{"formula": "indium(I) bromide", "sg": "Fm-3m", "xc": "r2SCAN", "density [g/cm³]": 4.44, "formation energy with respect to competing phases [meV per atom]": 55, "E_coh per atom [eV atom⁻¹]": 2.58, "measured": "InBr (orthorhombic, Cmcm): density = 4.96 g/cm³ (298 K)"}
{"formula": "defect chalcopyrite HgGa2S4", "sg": "I-4", "case": "(103) surface", "xc": "r2SCAN+rVV10", "surface formation energy [J/m^2]": 0.7}
{"formula": "CuFe2S6", "sg": "Pmn21", "case": "(010) surface, no spin", "xc": "r2SCAN+rVV10", "electron work function [eV]": 5.2}
{"formula": "10^20.65 cm⁻³ Ta-doped WSe2 from growth at 1100 °C and anion share 0.75", "xc": "VASP (PBEsol)", "log₁₀ of the valence-band hole concentration in cm⁻³": 20.65, "E_A − E_V [eV]": 0.0789, "log₁₀(solubility/cm⁻³)": 21.13, "chemical-potential supersaturation [eV]": -0.334}
{"formula": "sodium hexafluoroplumbate", "sg": "P-31m", "xc": "r2SCAN+rVV10", "computed E_gap [eV]": 4.0}
{"formula": "TaTc2As", "sg": "Fm-3m", "xc": "r2SCAN", "density [g/cm³]": 12.59, "E_coh per atom [eV atom⁻¹]": 6.06, "DOS at the Fermi level [per eV per atom]": 0.208}
{"formula": "Bi2InS4Cl", "sg": "C2/m", "xc": "vdW-DF3-opt2", "density [g/cm³]": 6.23, "formation energy with respect to competing phases [meV per atom]": -22}
{"formula": "rhombohedral YOF", "sg": "R-3m", "xc": "r2SCAN+rVV10", "density [g/cm³]": 5.28, "formation energy with respect to competing phases [meV per atom]": -31, "E_coh per atom [eV atom⁻¹]": 6.96, "measured": "density = 5.23 g/cm³ (rhombohedral, powder, X-ray density, X-ray diffraction)"}
{"formula": "nickel disulfide", "sg": "Pbca", "case": "no spin", "xc": "r2SCAN+rVV10", "E_form [eV atom⁻¹]": -0.4, "measured": "NiS2 (Pa-3): formation enthalpy = -130 kJ/mol"}
{"formula": "chalcopyrite magnesium silicon phosphide", "xc": "r2SCAN", "magnetic moment per atom [μB per atom]": 0.0}
{"formula": "Ge1 Pb2 Pd2", "sg": "Cmc21", "xc": "r2SCAN+rVV10", "E_form [eV atom⁻¹]": -0.3}
{"formula": "Ba2 Ni1 O6 Th1", "sg": "Fm-3m", "xc": "r2SCAN+U", "magnetic moment per atom [μB per atom]": 0.0}